## YbAu4 (space group I4/m, tetragonal)
r2SCAN results
electrons per atom (filled shells, Yb 5d): 2.4
band centre from the Fermi level (filled shells, Yb 5d): -3.64 eV
electrons per atom (filled shells, Yb 4f): 13.5
band centre from the Fermi level (filled shells, Yb 4f): -0.69 eV
electrons per atom (filled shells, Au 5d): 9.7
band centre from the Fermi level (filled shells, Au 5d): -4.45 eV